First-principles data

According to r2SCAN0, ZnHg8S3Te6 (P31m) (remark: doubtful: it includes the strain energy of another functional's geometry) has an energy of mixing from Hg3STe2 and Zn3STe2 in the P3m1 structure of 12.58 meV/atom.